DFT results

Compound  Space group  System  Method  Remark  Result
monoclinic Ge5Sn3  Pm  under 0.5 GPa pressure  r²SCAN  -  DOS near E_F (about ±0.4 eV) 0.052 states/eV per atom
Cd2SeTe  P-4m2  -  GGA-PBEsol  -  atomic volume 31.1 A^3/atom
rhombohedral HfN4NbZr2  R3m  under uniaxial strain of +0.75% in the [0001] direction  r²SCAN  -  atomic volume 11.7 A^3/atom
monoclinic Cl5K4Na  C2/m  under biaxial strain of -1% in the (001) plane  GGA-PBE  -  longest K bond length in the first coordination shell 3.227 Å; strain perpendicular to the (001) plane 0.721 %
monoclinic Bi2Sb2Se3Te3  Pm  under biaxial strain of -0.5% in the (001) plane  PBEsol+D3  doubtful: the gap is so narrow that the bands may be crossed or inverted  calculated bandgap 0.11 eV
orthorhombic Ba2O6ScTa  Pmm2  under uniaxial strain of -1.5% in the [100] direction  r²SCAN  -  strain energy per atom 3.045 meV/atom; σ_uniaxial (tensile > 0) -4.456 GPa
PtP2  P-3m1  -  r²SCAN+D3(BJ)  -  E_f -0.23 eV per atom
rhombohedral potassium niobate  -  -  GW (G0W0@PBE)  -  calculated bandgap 3.41 eV